DFT results

Formula & Space group & System & Theory & Remark & Result & experiment \\
\hline
ordered Sn$_{0.25}$Si$_{0.75}$O$_2$ & P3 & - & HSE06 & - & calculated density 2.593 g/cm³; average nearest-neighbor distance 1.633 Å; unit-cell parameter a 5.220 Å; unit cell dimension c 8.981 Å; average distance d$_{avg}$ from Si to the 4 nearest atoms 1.610 Å; average distance d$_{avg}$ from Sn to the 4 nearest atoms 1.915 Å & - \\
HgPbS2 & P-4m2 & - & PBE0+SOC & - & lowest Γ-point phonon frequency excluding acoustic modes (imaginary reported as negative) 24.46 cm-1 & - \\
VCr3 & Fm-3m & - & WC & - & N(E) within ~0.4 eV of E$_F$ 0.606 states/eV per atom & - \\
Ge5S3Se2 & C2/m & - & PBEsol & - & ΔH$_f$ -0.26 eV/atom & - \\
LaMo$_2$N$_6$Y & Pm & -2.4% uniaxial strain parallel to [001] & PBEsol & - & volume per atom 15.7 Å³ per atom & - \\
PdZn$_5$ & P2/m & - & PBEsol & - & volume per atom 13.7 Å³ per atom & - \\
Au$_5$Nb & Cmmm & -2.4% uniaxial strain parallel to [001] & r2SCAN & - & unit-cell parameter a 4.398 Å; cell parameter along the b axis 12.28 Å; unit cell dimension c 3.910 Å; calculated density 16.94 g/cm³; average nearest-neighbor distance 2.804 Å; minimum first-shell distance around Au 2.801 Å & - \\
AgAu$_2$Y$_3$ & P4/mmm & - & LDA & - & volume per atom 21.4 Å³ per atom & - \\
Nb$_2$O$_6$Sn & C2/c & ε = -3.6% along [100], all other strain components zero & HSE06 & - & calculated band-gap energy 2.35 eV & unstrained Nb2O6Sn (C2/c): optical gap = 2.3 eV (powder, diffuse reflectance) \\
SSc$_2$Se$_2$ & Immm & - & PET-OMat-S+D3(BJ) (machine-learned potential) & - & arithmetic mean of the Voigt and Reuss shear moduli 34.92 GPa; E$_{VRH}$ 87.40 GPa; VRH Poisson's ratio 0.251; polycrystalline P-wave velocity 5.017 km s⁻¹; transverse sound velocity v$_t$ of the polycrystalline aggregate 2.891 km s⁻¹; Debye temperature derived from elastic moduli 339.8 K & - \\
FeNiSe$_2$ & P-4m2 & - & rVV10 & not the ground state & calculated density 6.002 g/cm³; average nearest-neighbor distance 2.375 Å; unit-cell parameter a 3.696 Å; unit cell dimension c 5.520 Å; ⟨d$_{NN}$⟩ (Ni site, 8-fold coordination) 2.494 Å & - \\
KRhTe$_2$ & P-3m1 & - & OFR2 & - & volume per atom 27.5 Å³ per atom & - \\
Cd$_6$MgSeTe$_6$ & R3m & - & PET-OMat-S+D3(BJ) (machine-learned potential) & - & lowest Γ-point phonon frequency excluding acoustic modes (imaginary reported as negative) 15.16 cm-1; average lattice thermal conductivity at 300 K 2.867 W/(m K); in-plane (⊥ c) lattice thermal conductivity at 300 K 2.992 W/(m K); κ$_{ph}$ ∥ c at 300 K 2.617 W/(m K); average lattice thermal conductivity of the isotopically pure crystal at 300 K 2.912 W/(m K) & - \\
In$_2$Te & R-3m & - & HSE06 & - & calculated band-gap energy 0.00 eV & - \\
BaBiHMg & P4/nmm & - & HSE06 & - & bulk modulus 31 GPa & - \\
Al$_3$Hg$_2$Sc$_6$Zn & Cmmm & - & SOGGA & - & volume per atom 19.4 Å³ per atom & - \\
BaGa$_3$In & I-4m2 & - & r2SCAN & without LO-TO splitting & highest phonon wavenumber at q = 0 (without LO–TO splitting) 203 cm-1 & - \\
Sn4SeS3 & Cm & - & r2SCAN & - & volume per atom 31.5 Å³ per atom & - \\
NbTiSb & P4/nmm & - & HSE06 & - & ΔH$_f$ -0.35 eV/atom & - \\
CuSiV$_2$ & P4/mmm & - & LDA & - & N(E) within ~0.2 eV of E$_F$ 0.540 states/eV per atom & - \\
Co3GaAl2 & P4/mmm & - & PBEsol+SOC & - & N(E) within ~0.2 eV of E$_F$ 0.563 states/eV per atom & - \\
Al$_6$TaTi & P4/mmm & - & MS2 & - & N(E) within ~0.2 eV of E$_F$ 0.271 states/eV per atom & - \\
W2IrRu & I4/mmm & - & HSE12s & - & N(E) within ~0.2 eV of E$_F$ 0.553 states/eV per atom; average v$_F$ 7.476 10⁵ m/s; arithmetic mean of the Voigt and Reuss shear moduli 184.7 GPa; E$_{VRH}$ 474.5 GPa; C11 510.4 GPa; C12 333.0 GPa & - \\
ordered In$_{0.375}$Ga$_{0.375}$Al$_{0.25}$As & R3m & - & r2SCAN & - & CBM effective mass 0.05 m₀ & - \\